HISS run on Ni3CoMgO8 (No. 166), biaxially strained by -1.5% in the (11-20) plane (remark: doubtful: the cells may differ in a second way, such as a distortion that only some of them made, so their differences needn't come from the stated change) finished: density of states within about 0.4 eV of the Fermi level = 0.252 states/eV per atom, energy relative to the unstrained cell = -1.661 meV/atom, mean in-plane stress, positive in tension = -4.772 GPa
AM05 run on MoWZn2N4 (No. 187) finished: energy of formation = -0.62 eV/atom